When wurtzite Si0.5Ge0.5 is calculated with vdW-DF-cx, the volume is 21.7 Å³/atom.
When Au2Nb3S6Te in Amm2 (on the lattice of Ag2Nb3S6Te) is calculated with DFT (PBEsol), the mean distance to the nearest neighbour is 2.466 Å and the mean distance from the Au site to its 2 nearest neighbours is 2.464 Å.
When Ag3Sb in Pmm2 is calculated with DFT-LDA, the density of states within about 0.2 eV of the Fermi level is 0.281 states/eV per atom and the mean Fermi velocity is 9.591 10⁵ m/s.
We ran optB86b-vdW on Pb2CGe in R3m and found that its density of states within about 0.2 eV of the Fermi level is 0.284 states/eV per atom and its mean Fermi velocity is 5.534 10⁵ m/s.
When a free-standing 2D crystal of BiSbSeTe2 is calculated with r2SCAN meta-GGA, the ionization potential is 5.34 eV.
When a free-standing 2D crystal of chromium tribromide is calculated with HSE06 hybrid DFT, the largest spin moment on one atom is 2.983 μB.
When Ta2NbN3 in Imm2 is calculated with PET-MAD-S 1.6 (machine-learned potential), the volume is 10.8 Å³/atom.
When a sheet of Bi2Se2Te is calculated with RPBE, the ionization potential is 5.91 eV.
When MnBiS3 in C2/m is calculated with rev-vdW-DF2, the mean distance from the Bi site to its 4 nearest neighbours is 2.822 Å.
We ran HSE03 on tetragonal lead titanate in P4mm and found that its theoretical band gap is 2.63 eV.
We ran PBE+D3(BJ) on ZrMo2ReS8 in P3m1 (-1.2% biaxial strain in the (0001) plane) and found that its volume is 17.9 Å³/atom.
When Sc2AuGaGe2 in Pmm2 is calculated with MACE-MPA-0 (machine-learned potential), the volume is 18.7 Å³/atom.
We ran DFT (PBEsol) on ordered CoGe0.25Si0.75 in R3 (remark: doubtful: it includes the strain energy of another functional's geometry) and found that its formation energy is -0.50 eV/atom.
When europium digermanide in P6/mmm is calculated with DFT (PBE), the mean Fermi velocity is 3.483 10⁵ m/s and the largest spin moment on one atom is 6.653 μB.
When lanthanum zirconate in Fd-3m (-1.6% uniaxial strain along [001]) is calculated with DFT (PBEsol), the hole mass (harmonic mean over directions) is 0.805 m_e, the energy relative to the unstrained cell is 2.548 meV/atom and the uniaxial stress, positive in tension is -3.410 GPa.
We ran DFT (PBEsol) on copper antimony ditelluride in R3m and found that its volume is 30.4 Å³/atom.
We ran DFT (PBE) on Mn3Ni3Ge2 in Amm2 and found that its theoretical band gap is 0.00 eV.
When Sr2ZrNbO6 in Pmm2 (at 6 GPa) is calculated with PET-MAD-S 1.6 (machine-learned potential), the volume is 13.3 Å³/atom.
We ran DFT-LDA on Ca3P2 in P-3m1 (-1% uniaxial strain along [11-20]) and found that its hole mass (harmonic mean over directions) is 0.454 m_e, its energy relative to the unstrained cell is 0.360 meV/atom and its uniaxial stress, positive in tension is -0.433 GPa.
When PdCoB in Fmmm is calculated with DFT (PBE), the volume is 10.5 Å³/atom.
We ran DFT (PBE) on CaTiMoO6 in P312 (+2% uniaxial strain along [0001], other dimensions held) and found that its energy relative to the unstrained cell is 1.644 meV/atom and its uniaxial stress, positive in tension is 2.008 GPa.
We ran r2SCAN meta-GGA on ordered Mg0.25Zn0.75O in P3m1 (-0.8% biaxial strain in the (0001) plane) and found that its hole mass (harmonic mean over directions) is 0.779 m_e, its energy relative to the unstrained cell is 0.957 meV/atom and its mean in-plane stress, positive in tension is -1.683 GPa.
We ran rigid-ion Morse (force field) on B4 magnesium oxide (-0.8% uniaxial strain along [11-20]) and found that its energy relative to the unstrained cell is 0.174 meV/atom and its uniaxial stress, positive in tension is -0.584 GPa.
We ran HSE06@PBE on a free-standing 2D crystal of gallium(II) sulfide (+1% uniaxial strain in its plane, at right angles to a shortest lattice vector) and found that its theoretical smallest direct gap is 3.229 eV.